orthorhombic SrCu$_{2}$O$_{3}$ (space group Pmmn), (100) surface, 9.9 Å film by PBE -> density of states within about 0.2 eV of the Fermi level 0.630 states/eV per atom
hexagonal MnNbC$_{2}$ (space group P6$_{3}$/mmc), (10$\bar{1}$0) surface, 9.8 Å film by PBE (remark: doubtful) -> density of states within about 0.2 eV of the Fermi level 0.620 states/eV per atom
marcasite-type nickel diarsenide, (100) surface, 9.3 Å film by LDA (remark: doubtful) -> density of states within about 0.2 eV of the Fermi level 0.306 states/eV per atom
monoclinic PtPdMg$_{2}$ (space group C2/m) by r2SCAN -> density of states within about 0.2 eV of the Fermi level 0.373 states/eV per atom, mean Fermi velocity 7.755 10⁵ m/s
WTiO4 (space group I-4m2) by WC -> density of states within about 0.2 eV of the Fermi level 0.298 states/eV per atom
tetragonal LaPtGe (space group I4$_{1}$md), (110) surface, 7.5 Å film by r²SCAN+SOC -> density of states within about 0.2 eV of the Fermi level 0.667 states/eV per atom
h-TiAl$_{2}$, (100) surface, 7.8 Å film by r²SCAN+D3(BJ)-ATM -> density of states within about 0.2 eV of the Fermi level 0.659 states/eV per atom
TaNbAsP (space group Imm2), (100) surface, 5.0 Å film by optB88-vdW -> density of states within about 0.2 eV of the Fermi level 0.717 states/eV per atom